First-principles data

When tetragonal BeScAlSe4 (space group I-4, no. 82) is calculated with mBJ, the conduction-band effective mass is 1.06 m_e.

When monoclinic Ba4SiGeO4Se4 (space group Pm, no. 6) is calculated with DFT (PBEsol) (remark: without LO-TO splitting), the highest phonon wavenumber at q = 0 (without LO–TO splitting) is 865 cm^-1.

We ran HSEsol on MgLaPt2P2 (space group P-3m1) and found that its density of electronic states g(E) within roughly 0.2 eV on either side of the Fermi level is 0.191 states/eV per atom, its arithmetic mean of the Voigt and Reuss shear moduli is 35.58 GPa, its Young's modulus (Voigt–Reuss–Hill average) is 97.21 GPa, its stiffness matrix element C11 is 254.9 GPa, its stiffness matrix element C12 is 151.9 GPa and its stiffness matrix element C13 is 64.10 GPa.

When tetragonal Co2RuSi2 (space group I4/mmm, no. 139) (biaxially strained by +1% in the (001) plane) is calculated with DFT (r2SCAN), the (001) out-of-plane strain is -1.153 %.